Formula & Case & Theory & N(E) within ~0.2 eV of E$_F$ [states/eV per atom] \\
\hline
GaInCa$_3$ & slab cut parallel to the (001) plane, t$_{film}$ ≈ 8 Å, surface ∥ parent {110}_tet, Ba replacing the outermost Ca & hybrid DFT (HSE06) & 0.671 \\